r2SCAN on HSE06 geometries run on Si, (In(Si) + Te(Si)) complex, charge 0, spin 1/2, about C3v symmetry, nucleus: Si with 4 Si at 2.35 to 2.36 Å, 5.75 Å from the atom with the most spin, mean of 3 alike (remark: the cell is far too small for this state) finished: net spin on the atom (in its Voronoi cell) = 0.004 electrons
harmonic transition-state theory on RPBE//rev-vdW-DF2 run on reaction Ir(C2H4)2(acac)* + O* → Ir(CH3C(O)CC(CH3)O)(C2H4)2* + OH* on Ir(111) precovered with 7.4 O per nm², 1.61 nm² cell, acac: acetylacetonate (remark: may be too fast, as any rise to the separated fragments isn't counted) finished: log10 of the forward rate constant in s⁻¹ (200 °C, per site at unit coverages) = -0.7, log10 of the forward rate constant in s⁻¹ (300 °C, per site at unit coverages) = 1.7, log10 of the forward rate constant in s⁻¹ (400 °C, per site at unit coverages) = 3.4
PBEsol ΔSCF on r2SCAN+rVV10 geometries run on uncovered (111) face of rhodium, C atom (in CH3; bonded to 3 H, and to 3 Rh of the surface) of the adsorbed product of the step Pt(MeCp)Me3 → Pt(MeCp)Me2* + Me*, θ = 1.01 nm⁻² (remark: its lab check passed, but had no case like this; the product may have lower forms) finished: core-level C 1s binding energy (from the Fermi level, calibrated to one measured line) = 284.05 eV
r2SCAN ΔSCF run on HfZrO₄ (Pc, no. 7), (La(Hf) + Vac(O)) complex, polar orthorhombic phase, Hf and Zr in alternate (001) planes, charge -3, on the O site with 2 Hf at 2.04 to 2.13 Å and 1 Zr at 2.17 Å, atom: Zr with 6 O at 2.07 to 2.58 Å, 2.0 Å from the defect (remark: such values missed their lab check, which had only other elements; less sure, as charge may have moved towards the hole) finished: core-level Zr 3d binding-energy shift (relative to the perfect crystal) = -2.45 eV, final-state (screening) part of the Zr 3d shift (relative to the perfect crystal) = -1.21 eV
optB88-vdW//rev-vdW-DF2 run on splitting of SiH₃CH₃* into CH₃* and SiH₃* on the silicon-terminated (111) face of CoSi₂ already carrying 5.4 adsorbed cobalt atoms per square nanometer, slab cell with a surface area of 1.12 nm² (remark: the same calculation in rev-vdW-DF2 missed its lab check on clean surfaces' barriers; an adsorbed state may be short-lived; it may split as it lands; only an estimate, as no saddle converged) finished: activation barrier from the adsorbed reactant = 0.81 eV
HSE06 on r2SCAN geometries run on amorphous gallium zinc oxide with an atomic Ga:Zn ratio of 1:2, Zn atom (bonded to 5 O; to 4 O without the defect; 2.69 Å from the defect) at interstitial H (charge -1; as a hydroxyl; nearest metals Zn at 2.3 Å, Zn at 2.4 Å, Zn at 2.6 Å, Zn at 2.7 Å and Ga at 3.0 Å) (remark: such values missed their lab check; a learned potential made the glass; metals trap two of the electrons, and in HSE06 such forms are almost never as stable as charge +1; includes a lasting rearrangement of the glass) finished: quadrupole coupling C_Q of ⁶⁷Zn = 9.1 MHz
HISS run on ZnO, (Vac(Zn) + Hᵢ) complex, spin magnetic moments of 2 and 1 μB in charge states +1 and 0, respectively (remark: such barriers missed their lab check, and real ones can be far lower) finished: Marcus capture barrier (electron capture at charge +1) = 0.66 eV, classical capture barrier from the configuration-coordinate curves (hole capture at charge 0) = 0.01 eV, Marcus capture barrier (hole capture at charge 0) = 0.02 eV
r2SCAN run on CdTe (F4̄3m, no. 216), cleavage fracture on (100) planes, cleavage between adjacent Te and Cd planes spaced 1.64 Å apart finished: traction (at a rigid opening of 0.15 Å) = 3.62 GPa, traction (at a rigid opening of 0.3 Å) = 6.60 GPa, traction (at a rigid opening of 0.45 Å) = 8.94 GPa, traction (at a rigid opening of 0.6 Å) = 10.6 GPa, traction (at a rigid opening of 0.8 Å) = 12.0 GPa, traction (at a rigid opening of 1 Å) = 12.3 GPa
r2SCAN run on amorphous In2O3, In atom (bonded to 5 O; 3.31 Å from the defect) at interstitial H (charge -1; as H on metal; nearest metals In at 1.9 Å, In at 2.0 Å, In at 2.9 Å, In at 3.3 Å and In at 3.4 Å) (remark: not checked against measurements; a learned potential made the glass; the structure isn't a minimum in HSE06; usually not the lowest form at this charge; without the cell's charged background, about 0.2 eV higher per unit of positive charge; with the core hole its sign may differ) finished: initial-state In 1s binding-energy shift (relative to its element's mean in the defect-free film) = -0.19 eV, initial-state In 1s binding-energy shift (relative to the same atom without the defect) = -0.08 eV
ωB97M-V/SMD//B3LYP-D4 run on cleavage of the Si–Si bond in the Si cluster model Si(SiH₃)₂(OH)-SiH₃ by aqueous OH⁻, explicit solvation by 4 further H2O, 1 mol dm⁻³ etchant, by an associative mechanism (remark: this method missed its lab check) finished: gas-phase electronic part of the Gibbs energy barrier at 25 °C = 76.0 kJ/mol, continuum solvation part of the Gibbs energy barrier at 25 °C = -24.9 kJ/mol, zero-point part of the Gibbs energy barrier at 25 °C = -13.4 kJ/mol, thermal enthalpy part of the Gibbs energy barrier at 25 °C = -1.2 kJ/mol, entropic (-TΔS) part of the Gibbs energy barrier at 25 °C = 2.5 kJ/mol
r2SCAN with a full core hole run on amorphous indium zinc oxide with an atomic In:Zn ratio of 1:3, O atom (of a hydroxyl; neighbours Zn at 1.99 Å (which has 4 O), Zn at 1.99 Å (4 O), Zn at 1.99 Å (4 O); H at 1.033 Å; 1.03 Å from the defect) at interstitial H (charge +1; as a hydroxyl; nearest metals Zn at 2.4 Å, Zn at 2.4 Å, Zn at 2.5 Å, Zn at 2.5 Å and In at 3.0 Å), spectrum broadened by 1 eV, photon energies calibrated using the experimental ZnO peak (remark: such values missed their lab check; a learned potential made the glass; includes a lasting rearrangement of the glass) finished: onset of the O K-edge absorption (where the cross-section reaches 0.25 Mb) = 533.62 eV, centroid of the O K-edge absorption (over 528 to 548 eV) = 539.84 eV, peak energy of the O K-edge absorption (1st of 2 peaks) = 535.5 eV, peak energy of the O K-edge absorption (2nd of 2 peaks) = 540.4 eV
HSE06 on r2SCAN geometries run on BN, recoiling N atom, hexagonal BN structure, bonded to 3 B, 192-atom cell at 0 K, at r2SCAN+rVV10's lattice, kicked about 3° off [11-20], 33° from pointing at a bonded neighbour, on a line that passes 0.1 Å from the N atom 2.5 Å ahead, one trajectory after a recoil of 32.6 eV (remark: not checked against measurements) finished: energy stored in the relaxed damage = 10.32 eV